Simulation summary

PBEsol on HSE06 geometries gives substitutional Ti on the Mg site paired with a vacant Mg site (TiMg–VMg) in MgO (charge -2, S = 1, approximately C2v symmetry) a net spin on all the Mg atoms of 0.14 electrons, a net spin on all the O atoms of 0.30 electrons and a net spin on all the Ti atoms of 1.56 electrons.